Computed values

We ran r2SCAN with HSE06 band edges on N on O's site in Mg2GeO4 (Imma) (site 8i at 0.22 0.25 0.0) (remark: further charges may be stable) and found that its unpaired electrons (charge 0) is 1 and its unpaired electrons (charge -1) is 0.00.